- Ru [Fm-3m], Pd_Ru at the (111) intrinsic stacking fault: RPBE on rescaled r2SCAN geometries (VASP) (remark: not checked against measurements) segregation energy (on the site nearest the fault plane, negative if bound) 0.412 eV, segregation energy (on the lowest site near the fault, negative if bound) -0.047 eV
- Mo [Im-3m], indium on a molybdenum site at a coherent twin boundary (CTB) on (112): RPBE on r2SCAN geometries (remark: not checked against measurements) segregation energy (on the site nearest the fault plane, negative if bound) -0.184 eV, segregation energy (on the lowest site near the fault, negative if bound) -0.182 eV
- Ta [Im-3m], Ag replacing Ta at the peak of the γ-surface path for a 1/2[1-11] displacement on (110): r2SCAN (remark: not checked against measurements) segregation energy (on the site nearest the fault plane, negative if bound) 0.033 eV, change in the fault energy per 1% of sites (estimated for a dilute random solution) 7.6 mJ/m²
- Zr [P63/mmc], Nb replacing Zr at the I2 fault, (0001) plane,: PBEsol on r2SCAN geometries (remark: not checked against measurements) segregation energy (on the site nearest the fault plane, negative if bound) -0.095 eV
- Ir [Fm-3m], aluminum on an iridium site at a coherent twin boundary (CTB) on (111): RPBE on r2SCAN geometries (remark: not checked against measurements; the reference site may not be converged) segregation energy (on the site nearest the fault plane, negative if bound) -0.122 eV, segregation energy (on the lowest site near the fault, negative if bound) -0.109 eV
- I substituting for one Ti atom 2.8 Å beneath the Si/Ti-terminated (131) surface of C54 TiSi₂, axes a < b < c, I relaxes off the site: BEEF-vdW on rescaled rev-vdW-DF2 geometries (remark: the same calculation in rev-vdW-DF2 missed its lab check on pure metals; a host atom moved far off its site; metastable, as a structure with a displaced host atom lies over 1 eV lower; reference state: metastable, as a structure with a displaced host atom lies lower) segregation energy (from the like site 4.6 Å deep, negative if this site is favored) -0.49 eV
- indium arsenide InAs [F-43m], C substituting for In at the (110) antiphase boundary, with an in-plane translation away from the ideal structure, q = +1: r2SCAN (remark: not checked against measurements; the reference site may not be converged) segregation energy (on the site nearest the fault plane, negative if bound) -0.865 eV
- Cu [Fm-3m], vacant Cu site at an extrinsic-type stacking fault on the (111) plane: RPBE on r2SCAN geometries (remark: not checked against measurements) segregation energy (on the site nearest the fault plane, negative if bound) -0.007 eV
- gallium arsenide GaAs [F-43m], C substituting for Ga at the (110) antiphase boundary, with an in-plane translation away from the ideal structure, q = +1: PBEsol on rescaled r2SCAN geometries (VASP) (remark: not checked against measurements; the reference site may not be converged) segregation energy (on the site nearest the fault plane, negative if bound) -0.693 eV
- Nb [Im-3m], cadmium on a niobium site at a coherent twin boundary (CTB) on (112), after a lateral shift from the ideal structure: RPBE on r2SCAN geometries (remark: not checked against measurements; the reference site may not be converged) segregation energy (on the site nearest the fault plane, negative if bound) -0.061 eV
- C [Fd-3m], Bi on C's site at the coherent twin boundary on (111), charge +1: r2SCAN (remark: not checked against measurements) segregation energy (on the site nearest the fault plane, negative if bound) -0.576 eV
- cadmium telluride CdTe [F-43m], scandium on a cadmium site at a coherent twin boundary (CTB) on (111), ortho-twin, in the +1 charge state: PBEsol on r2SCAN geometries (remark: not checked against measurements) segregation energy (on the site nearest the fault plane, negative if bound, from the side of the polar fault on which the guest's energy is lower) -0.017 eV
- ZnTe [F-43m], Mn on Zn's site at the intrinsic stacking fault on (111), charge 0: r2SCAN (remark: not checked against measurements) segregation energy (on the site nearest the fault plane, negative if bound) -0.019 eV, change in the fault energy per 1% of sites (estimated for a dilute random solution) -0.2 mJ/m²
- S occupying a single Si vacancy 1.4 Å below the MnP-type RhSi(011) surface with Si termination, indexed with b < a < c, S off-site after relaxation: r2SCAN+rVV10 on rescaled rev-vdW-DF2 geometries (remark: the same calculation in rev-vdW-DF2 missed its lab check on pure metals; reference state: run without spin, though it may be magnetic) segregation energy (from the like site 4.2 Å deep, negative if this site is favored) -0.53 eV
- substitutional Ru at the Si site 0.6 Å below the Co/Si-terminated CoSi(100) surface: r2SCAN+rVV10 on rescaled rev-vdW-DF2 geometries (remark: the same calculation in rev-vdW-DF2 missed its lab check on pure metals; the slab may have a lower magnetic state) segregation energy (from the like site 4.4 Å deep, negative if this site is favored) -0.78 eV
- intermetallic IrAl [Pm-3m], Pt substituting for Ir at the (110) antiphase boundary, displacement vector 1/2[1-11], after lateral displacement from the ideal structure: RPBE on r2SCAN geometries (remark: not checked against measurements) segregation energy (on the site nearest the fault plane, negative if bound) -0.764 eV
- Al [Fm-3m], interstitial O at the intrinsic stacking fault on (111): r2SCAN (VASP) (remark: not checked against measurements) segregation energy (on the lowest site in the fault, negative if bound) -0.001 eV
- Si [Fd-3m], interstitial Pd at the (111) extrinsic stacking fault, charge state 0: r2SCAN (VASP) (remark: not checked against measurements) segregation energy (on the lowest site in or beside the fault, negative if bound) -0.060 eV
- aluminum arsenide AlAs [F-43m], Se substituting for As at the (110) antiphase boundary, with an in-plane translation away from the ideal structure, q = +1: r2SCAN (remark: not checked against measurements) segregation energy (on the site nearest the fault plane, negative if bound) 0.439 eV, segregation energy (on the lowest site near the fault, negative if bound) -0.058 eV
- Ag [Fm-3m], lithium on a silver site at a coherent twin boundary (CTB) on (111): r2SCAN (remark: not checked against measurements) segregation energy (on the site nearest the fault plane, negative if bound) -0.004 eV
- substitutional Al at the Ti site 1.1 Å below the Si/Ti-terminated Ti5Si3(0001) surface: rev-vdW-DF2 (remark: this method missed its lab check on pure metals; reference state: not fully relaxed) segregation energy (from the like site 3.8 Å deep, negative if this site is favored) 0.00 eV
- gallium nitride GaN [P63mc], Si substituting for Ga at an IDB*-type inversion domain boundary on (10-10), charge state +1: r2SCAN (remark: not checked against measurements) segregation energy (on the site nearest the fault plane, negative if bound) -0.022 eV, segregation energy (on the lowest site near the fault, negative if bound) -0.183 eV
- intermetallic RhAl [Pm-3m], Ti substituting for Al at the (110) antiphase boundary, displacement vector 1/2[1-11], after lateral displacement from the ideal structure: r2SCAN (remark: not checked against measurements) segregation energy (on the site nearest the fault plane, negative if bound) -0.376 eV
- intermetallic RuAl [Pm-3m], Ta substituting for Ru at the (112) antiphase boundary, displacement vector 1/2[11-1], after lateral displacement from the ideal structure: PBEsol on r2SCAN geometries (remark: not checked against measurements) segregation energy (on the site nearest the fault plane, negative if bound) -1.012 eV